Formula, Space group, Case, Method, ΔE_sub [eV]
Na3TeH, P63/mmc, "I substituting for Te, 1 in 6", SG4, 0.8
Mg3PtPd2Zn3, P-62m, "Cd substituting for Zn, 1 in 9", r2SCAN meta-GGA, 0.1